With PBEsol, we obtain for the (110) surface of MnFeNi2 [Pmmm] (4.0 Å film) (remark: not the ground state) a computed bandgap energy of 0.00 eV.

With HSE06@PBE, we obtain for MgCd$_{2}$PAs [P3m1, trigonal] (remark: doubtful: the step to a band edge, which was taken from another method's bands, may not hold here) a computed bandgap energy of 0.77 eV.

Calculations on rhombohedral GeTe(11$\bar{2}$0) (10.4 Å thin film) with HSE06@PBE yield a computed bandgap energy of 0.87 eV. Experiment gives bulk GeTe (R3m) an optical gap of 0.8 eV (crystalline, approximate absorption edge, probably Burstein-shifted above the true gap).

Calculations on LiFeAs(100) [P4/nmm, tetragonal] (9.3 Å thin film) with LDA (remark: doubtful) yield a computed bandgap energy of 0.00 eV.

With PBEsol, we obtain for Ta$_{3}$Ga$_{2}$(100) [P4/mbm, tetragonal] (6.9 Å thin film) a computed bandgap energy of 0.00 eV.

Calculations on Cd$_{3}$MgZn$_{2}$O$_{6}$(10$\bar{1}$0) [P31m, trigonal] (5.1 Å thin film) with LDA yield a computed bandgap energy of 1.39 eV.

Calculations on ordered W$_{0.75}$Mo$_{0.25}$Se$_{1.5}$Te$_{0.5}$ [Pm, monoclinic] with PW91 yield a computed bandgap energy of 0.76 eV.

With HSE03, we obtain for Be$_{3}$CdS$_{3}$Se(11$\bar{2}$0) [R3m, rhombohedral] (3.6 Å thin film) a computed bandgap energy of 4.08 eV.

Calculations on Cd3ZnSSe3 [Cm] with PBEsol yield a computed bandgap energy of 0.59 eV.

With PBE, we obtain for ordered Sn$_{0.5}$Si$_{2.5}$C [P$\bar{4}$2m, tetragonal] a computed bandgap energy of 0.00 eV.

With rSCAN, we obtain for a (100) film of InBi (about 12 Å thick, with Sb for the outermost Bi) a computed bandgap energy of 0.00 eV.

With r2SCAN, we obtain for a sheet of MgFeClI2Br (remark: doubtful) a computed bandgap energy of 0.51 eV.

Calculations on ordered Sn$_{0.5}$Ge$_{0.5}$O$_{2}$(010) [P2$_{1}$2$_{1}$2, orthorhombic] (10.2 Å thin film) with PBE+D3(BJ) yield a computed bandgap energy of 1.20 eV.

Calculations on ordered CdSe$_{0.5}$Te$_{0.5}$(11$\bar{2}$0) [P3m1, trigonal] (9.1 Å thin film) with r2SCAN yield a computed bandgap energy of 1.93 eV.

Calculations on a (0001) film of Zr (about 8 Å thick, with Ta for the outermost Zr) with PBE+SOC yield a computed bandgap energy of 0.00 eV.

With PBE, we obtain for ordered PbHf$_{0.5}$Ti$_{0.5}$O$_{3}$ [I4/m, tetragonal] a computed bandgap energy of 2.14 eV.